| Formula | Space group | Case | Theory | Remark | Result |
|---|---|---|---|---|---|
| tetragonal RbMgAgTe2 | #119 | (100)-oriented surface, 6.7 Å thick film | SOGGA | - | theoretical lowest direct bandgap 0.553 eV |
| orthorhombic Sc2InN3 | #59 | (100)-oriented surface, 9.6 Å thick film | r2SCAN+D3(BJ)+SOC | - | theoretical lowest direct bandgap 0.437 eV |
| orthorhombic RbCuO2 | #63 | - | HSE06 | - | theoretical lowest direct bandgap 3.455 eV |
| orthorhombic GaSF | #58 | - | HSE06+D3 | - | theoretical lowest direct bandgap 4.620 eV |
| La2GeI2 | R-3m | sheet, 1 layer | LDA | - | theoretical lowest direct bandgap 0.329 eV |
| monoclinic ZrSn2PtSe8 | #5 | 2D sheet, thickness of 2 layers | HSE06 | - | theoretical lowest direct bandgap 1.581 eV; hole conductivity effective mass (directional harmonic mean) 0.494 mₑ |
| rhombohedral SrHfP2 | #160 | (11-20)-oriented surface, 11.5 Å thick film | HSE06 | - | theoretical lowest direct bandgap 0.618 eV |
| RbBS2 | - | (11-20) surface slab, film thickness ~8 Å | HSE06 | - | theoretical lowest direct bandgap 3.775 eV |
| monoclinic ScSbO4 | #14 | - | HISS | - | theoretical lowest direct bandgap 5.191 eV |
| monoclinic Rb2WF4Cl2 | #12 | - | r2SCAN+SOC | doubtful: the gap is so narrow that the bands may be crossed or inverted | theoretical lowest direct bandgap 0.235 eV |
| cubic CsBH4 | #216 | (001)-oriented surface, 10.8 Å thick film | HISS | - | theoretical lowest direct bandgap 7.229 eV |
| CdZn2Se2Te | P3m1 | (11-20) surface, 6.3 Å film | HSE06 | - | theoretical lowest direct bandgap 2.563 eV |
| monoclinic Sn2Ge3Se4Te | #8 | - | HISS+SOC | - | theoretical lowest direct bandgap 0.591 eV |
| orthorhombic SrO3 | #41 | (100)-oriented surface, 11.7 Å thick film | r2SCAN | - | theoretical lowest direct bandgap 2.849 eV |
| monoclinic Y4N2STe2 | #12 | - | HSE06 | - | theoretical lowest direct bandgap 1.735 eV |
| orthorhombic ScSCl | #59 | 2D sheet, thickness of 3 layers | HSE06+D3 | - | theoretical lowest direct bandgap 3.200 eV; hole conductivity effective mass (directional harmonic mean) 0.449 mₑ |